monoclinic ZrO2 [P21/c], Al on Zr's site next to N on O's site, charge +2, on the O site with 3 Zr at 2.05 to 2.16 Å by r2SCAN (remark: such values missed their lab check, which had only other elements) -> initial-state Zr 3d binding-energy shift from the perfect crystal (one atom 2.7 Å from the defect's centre) 0.38 eV, initial-state Zr 3d binding-energy shift from the perfect crystal (one atom 3.4 Å from the defect's centre) 0.49 eV, initial-state Zr 3d binding-energy shift from the perfect crystal (mean over 2 atoms 3.7 Å from the defect's centre) 0.52 eV